DFT results

Task: estimate the r2SCAN+U result for iron ludwigite (Fe$_3$O$_2$(BO$_3$)) [Pbam].
Answer: average QTAIM atomic volume of Fe 8.8 Å^3, average QTAIM atomic volume of B 1.6 Å^3 and average QTAIM atomic volume of O 12.4 Å^3

Q: What does r2SCAN give for Mg$_4$AgAu$_{15}$ [P4/mmm]?
A: The Im ε$_{inter}$ at ħω = 3 eV is 8.6 and the Im ε$_{inter}$ at ħω = 5 eV is 4.2.

Q: What does r2SCAN give for ε-AuSn$_2$?
A: The width of the energy range where the principal components of Re ε differ in sign is 0.00 eV and the average imaginary part of the interband relative permittivity (800–2500 nm) is 67.

Q: What does r2SCAN give for Sr5CaAg6 [Immm]?
A: The per-atom electron population of the occupied Ag(4d) states is 9.9 and the Ag 4d-band center vs. E$_F$ (occupied states) is -4.95 eV.

Q: What does r2SCAN give for La$_2$CoIr$_4$As$_3$ [P$\bar{4}$m2]?
A: The intraband plasma frequency is 2.42 eV, the v$_F$,rms is 2.95 ×10⁵ m/s, the ρ$_0$ × λ is 29.0 ×10⁻¹⁶ Ω m², the minimum plasma energy ħω_p is 1.37 eV, the max. plasma freq. is 2.80 eV and the product of resistivity and electron mean free path along the most favourable axis is 22.4 ×10⁻¹⁶ Ω m².

Q: What does r2SCAN+rVV10 give for PbAtBr$_2$ [C2/m]?
A: The energy offset between the first and second valence bands is 0.50 eV.

Q: What does r2SCAN+rVV10 give for MnTeS [P3m1]?
A: The per-atom electron population of the occupied S(3p) states is 4.7 and the S 3p-band center vs. E$_F$ (occupied states) is -3.40 eV.

Q: What does r2SCAN+U give for Ra$_2$ScUO$_6$ [Fm$\bar{3}$m]?
A: The theoretical smallest direct gap is 2.81 eV and the theoretical band gap in the presence of spin-orbit coupling is 2.53 eV.

Task: estimate the r2SCAN result for K$_3$Cd$_2$OsO$_6$ [C2/m].
Answer: E$_{form}$ -1.44 eV atom⁻¹

Task: estimate the r2SCAN result for SrIr$_2$Ga$_2$ [P4/nmm].
Answer: electric field gradient V$_{zz}$ at Sr -0.26 ×10²¹ V/m², quadrupole asymmetry parameter for strontium 0.00, magnitude of e²qQ/h at the Sr site 1.88 MHz and highest-frequency Sr NQR line 0.314 MHz

Q: What does r2SCAN give for W$_7$Mo$_5$ [C2/m]?
A: The bulk modulus B$_0$ is 300 GPa.

Task: estimate the r2SCAN result for Y$_4$InAlO [Cmcm].
Answer: second-order elastic constant C$_{44}$ 31.8 GPa, second-order elastic constant C$_{55}$ 50.8 GPa and second-order elastic constant C$_{66}$ 31.7 GPa

Q: What does r2SCAN give for Ag$_2$Bi [Fd$\bar{3}$m]?
A: The bare conduction-electron plasma energy E$_p$ is 5.42 eV, the energy of the lowest plasmon mode is 11.71 eV, the plasmonic FOM (−Re ε/Im ε) at 633 nm is 0.29, the solar absorptivity of the opaque material is 35 %, the light transmittance τ$_v$ of a 10 nm layer is 17 % and the average imaginary part of the interband relative permittivity (800–2500 nm) is 33.

Q: What does r2SCAN give for Zr4Au3In [P4/mmm]?
A: The per-atom electron population of the occupied Zr(4d) states is 3.1, the Zr 4d-band center vs. E$_F$ (occupied states) is -1.96 eV, the per-atom electron population of the occupied Au(5d) states is 9.5, the Au 5d-band center vs. E$_F$ (occupied states) is -5.06 eV, the per-atom electron population of the occupied In(5s) states is 1.2 and the In 5s-band center vs. E$_F$ (occupied states) is -6.08 eV.

Q: What does r2SCAN give for ordered Rb$_{0.5}$K$_{0.5}$F$_3$ [C2/m]?
A: The average partial charge on rubidium by Bader partitioning is 0.94 e, the average partial charge on potassium by Bader partitioning is 0.92 e and the average partial charge on fluorine by Bader partitioning is -0.31 e.

Q: What does r2SCAN give for ScFe$_4$Ge$_6$ [Fmm2]?
A: The per-atom electron population of the occupied Sc(3d) states is 1.8, the Sc 3d-band center vs. E$_F$ (occupied states) is -2.32 eV, the per-atom electron population of the occupied Fe(3d) states is 7.0, the Fe 3d-band center vs. E$_F$ (occupied states) is -1.99 eV, the per-atom electron population of the occupied Ge(4s) states is 1.5 and the Ge 4s-band center vs. E$_F$ (occupied states) is -8.80 eV.

Q: What does r2SCAN give for ZrRhSn [P$\bar{6}$2c]?
A: The bare conduction-electron plasma energy E$_p$ is 1.94 eV, the unscreened plasma energy (minimum over polarisation directions) is 1.03 eV, the energy of the lowest plasmon mode is 16.05 eV, the solar absorptivity of the opaque material is 47 %, the light transmittance τ$_v$ of a 10 nm layer is 17 % and the width of the energy range where the principal components of Re ε differ in sign is 0.00 eV.

Q: What does r2SCAN+rVV10 give for Na$_3$Sc$_3$NpSe$_8$ [R$\bar{3}$m]?
A: The electron effective mass m* is 4.40 m0.

Task: estimate the r2SCAN+rVV10 result for Na2PbUSe4 [P2/m].
Answer: U-projected spin moment magnitude from a calculation with spin-orbit coupling 1.89 Bohr magnetons

Task: estimate the r2SCAN result for Pd$_6$P [P2$_1$/c].
Answer: second-order elastic constant C$_{44}$ 11.7 GPa, second-order elastic constant C$_{55}$ 44.1 GPa, second-order elastic constant C$_{66}$ 40.7 GPa, second-order elastic constant C$_{15}$ -1.2 GPa, second-order elastic constant C$_{25}$ 3.8 GPa and second-order elastic constant C$_{35}$ -2.4 GPa

Q: What does r2SCAN give for AgAu$_4$Zn$_7$ [P$\bar{1}$]?
A: The theoretical band gap is 0.00 eV.

Q: What does r2SCAN give for MgZr$_2$Pt$_2$ [P4/mbm]?
A: The magnitude of e²qQ/h at the Zr site is 25.2 MHz and the highest-frequency Zr NQR line is 6.82 MHz.

Q: What does r2SCAN give for Ho$_2$Mo$_3$Si$_4$ [P2$_1$/c]?
A: The holmium 5d density of states at the Fermi energy per eV per holmium atom is 0.20, the molybdenum 4d density of states at the Fermi energy per eV per molybdenum atom is 0.67 and the silicon 3p density of states at the Fermi energy per eV per silicon atom is 0.071.

Task: estimate the r2SCAN+rVV10 result for InSb2Se [R3m].
Answer: CIELAB lightness L* 78, color coordinate a* -2, CIELAB b* 1 and metric chroma C*$_{ab}$ 2